Calculated properties

cubic ZnLi3Ag4 (Im-3m, no. 229) by PET-OMat-S (machine-learned potential) → bulk modulus 55 GPa
monoclinic ordered AlP0.25As0.75 (Cm, no. 8), (010) slab, 9.9 Å thick by r²SCAN → surface energy 0.81 J/m2
α-quartz SiO2 (P3121) by GGA-PBEsol (remark: doubtful: it includes the strain energy of another functional's geometry) → energy of formation -2.77 eV/atom; vs observed: formation enthalpy -217.5 kcal/mol (quartz, 298 K)
SiC (P-6m2), sheet, 1 layer by r2SCAN+rVV10 → electron affinity 2.34 eV; vs observed: SiC (6H, P63mc): electron affinity 3.8 eV
titanium monocarbide (TiC), (001) slab, thickness ~11 Å, Nb replacing the outermost Ti atoms by revPBE → density of states within about 0.2 eV of the Fermi level 0.227 states/eV per atom
D03 NiFe3, (110) slab, 7.9 Å thick by LDA (remark: doubtful: it includes the strain energy of another functional's geometry) → surface energy 2.93 J/m2
monoclinic ordered Zr0.6Ti0.4C (C2/m, no. 12), Vac_Zr^{0} center (site 1 of 2), 30-atom simulation cell by GGA-PBE → mean outward shift of the defect site's first shell of neighbours 0.078 Å, largest shift of a host atom 0.120 Å
monoclinic aluminium tantalate (AlTaO4) (C2/m, no. 12), (001) slab, 18.6 Å thick by GGA-PBE → surface energy 0.72 J/m2